Task: estimate the r²SCAN result for HfVAl2 in P4/mmm.
Answer: sizes of spin moments (with spin-orbit coupling, Hf) 0.24 μB and sizes of spin moments (with spin-orbit coupling, V) 1.42 μB

Q: What does r2SCAN+rVV10 give for tetragonal Cl4 I2 K2 Re1 in I4/mmm, tetragonal?
A: The sizes of spin moments (with spin-orbit coupling, Re) is 1.77 μB.

Task: estimate the r2SCAN+U result for trigonal Na3 Ni1 O9 Os2 in P-3m1, trigonal.
Answer: sizes of spin moments (with spin-orbit coupling, Ni) 1.73 μB and sizes of spin moments (with spin-orbit coupling, Os) 0.22 μB

Task: estimate the r2SCAN+rVV10 result for orthorhombic Be1 Cr1 K1 Te3 in Cmcm, orthorhombic.
Answer: sizes of spin moments (with spin-orbit coupling, Cr) 3.28 μB and net spin moment (with spin-orbit coupling) 3.07 μB per formula unit